Computed values

Q: What does r2SCAN ΔSCF give for an In atom (with a share of the trapped electrons; neighbours O at 2.07, 2.19, 2.19, 2.23 and 2.41 Å; nearest metal In at 2.84 Å; 3.82 Å from the defect) at an O vacancy holding one H (charge -1; as H on metal; the missing O was bonded to 2 In and 1 Zn; nearest metals In at 1.9 Å, In at 2.0 Å, In at 2.6 Å, Ga at 3.2 Å and Ga at 3.3 Å) in a-InGaZnO4 (cooling rate 270 K/ps) (remark: not checked against measurements; a learned potential made the glass; metals trap two of the electrons, and in HSE06 such forms are almost never as stable as charge +1; includes a lasting rearrangement of the glass; without the cell's charged background, about 0.2 eV higher per unit of positive charge)?
A: The In 3d binding energy relative to the average for indium in the defect-free film is -0.53 eV.